DFT results

compound & case & functional & remark & quadrupole coupling C_Q of ¹¹⁵In [MHz] & field-gradient asymmetry η \\
\hline
InGaZnO4 (amorphous, low density, 4.75 g/cm³) & In atom (neighbours O at 2.07, 2.07, 2.11 and 2.20 Å; nearest metal Ga at 3.21 Å; 2.62 Å from the defect) at an O vacancy (charge +2; the missing O was bonded to 3 In; nearest metals In at 2.4 Å, In at 2.6 Å, In at 2.9 Å, Zn at 3.1 Å and In at 4.0 Å) & HSE06 on r²SCAN geometries & such values missed their lab check, which had only other elements; a learned potential made the glass & 416 & 0.69 \\